GaSBr (#12), lattice parameters set to AlSBr values; DD-PBE0; computed minimum vertical band gap 4.360 eV
K2SeI4 (I4/mmm); PBEsol; lowest Γ-point phonon frequency excluding acoustic modes (imaginary reported as negative) 28.51 cm^-1; direction-averaged optical dielectric constant 4.587; zero-frequency electronic refractive index (directional average) 2.142
ordered Cd0.25Hg0.25Zn0.5Te (#38); MVS; reciprocal of the direction-averaged inverse hole effective mass 0.290 m_e
CuInSiS4 (#82); r2SCAN; heat of formation -0.7 eV/atom
ordered PtSi0.25Ge0.75 (#25); r2SCAN; average DOS within approximately ±0.2 eV of the Fermi level 0.765 states/eV per atom
ZnNS3 (#12); r2SCAN+D3(BJ); ⟨d⟩ from the N site to its 4 NNs 1.927 angstrom
Ni5AuPd2 (#65); r2SCAN; average DOS within approximately ±0.4 eV of the Fermi level 1.052 states/eV per atom; spin polarization near the Fermi level -71.89 %; highest Gamma-point phonon wavenumber of the calculated cell 261.5 cm^-1; largest on-site spin moment 0.899 μ_B; enthalpy of mixing ΔH_mix from the I4/mmm end members Ni3Pd and Au3Pd 57.80 meV per atom
Ca2LaSc (#99), lattice parameters set to Ca2LaY values; r2SCAN (remark: doubtful); ρ(300 K) 125 μΩ cm
Hf3Sb (Pm-3m); BEEF-vdW (remark: without LO-TO splitting); highest phonon wavenumber at q = 0 (without LO–TO splitting) 155 cm^-1
Zn6S3SeTe2 (#156); HSE06; computed energy gap 1.2 eV
MoAg2Cu (#139); HSE06; heat of formation 0.8 eV/atom
SbSeS (#8); rVV10; cell volume per atom 28 Å3/atom